First-principles data

* R8 Ge, substitutional gallium (site 1 of 2), substituted fraction x = 1/32: GFN1-xTB (tight binding) density of states within about 0.4 eV of the Fermi energy 0.218 states/eV per atom
* WC-type MoC: r2SCAN density of states within about 0.4 eV of the Fermi energy 0.208 states/eV per atom
* GaAl [R-3m]: r²SCAN+rVV10 density of states within about 0.4 eV of the Fermi energy 0.391 states/eV per atom
* Hf2Zr2TiN5 [R-3m], boron on the nitrogen site (next to 3 Hf and 3 Zr), B doping level: 6.67%: PBEsol density of states within about 0.4 eV of the Fermi energy 0.326 states/eV per atom